{"compound": "Ir2CaBaN2", "space_group": "P-4m2, no. 115", "system": "Sr_Ca defect, 1/4 substitution", "method": "SCAN+rVV10", "mean density of states in a window of roughly ±0.4 eV centred on E_F [states/eV per atom]": 0.347}